First-principles data

According to the learned potential PET-MAD, at its own relaxed structure and not DFT's, ZnPd$_{2}$O$_{4}$ (#227) has a volume after relaxation with a machine learning potential of 11.57 Å³ per atom, a ML-potential energy of formation for structures optimised with the same potential of -0.673 eV per atom and an energy relative to competing phases from a machine-learning potential at its own optimized geometries of 186 meV/atom.